Computed values

Calculations on a neutral Cu interstitial defect (Cu_i) in rock-salt cadmium oxide (32-atom cell, Cd-rich) with GGA-PBE (remark: doubtful) yield a formation energy of 2.41 eV.

Calculations on a neutral Cs-site vacancy (VCs) in CsBC7 in Amm2, #38 (36-atom cell, from the pure elements) with MACE-MPA-0 (machine-learned potential) yield a formation energy of 0.90 eV.